PBEsol on rescaled r2SCAN geometries gives cleavage fracture on a (111) plane decorated with Be_Al substitutional defects in cubic Al in No. 225 (beryllium sheet concentration 3.63/nm², equivalent to 1 in every 4 primitive planar cells, neutral supercell, split at an interlayer distance of 2.30 Å) (remark: the same calculation in r2SCAN missed its lab check) a change in the relaxed work of separation per Be atom (its segregation energy from the crystal to the new surface, negative if it embrittles) of 0.17 eV and a relative change in the relaxed work of separation (from the pure crystal's) of 5.1 %.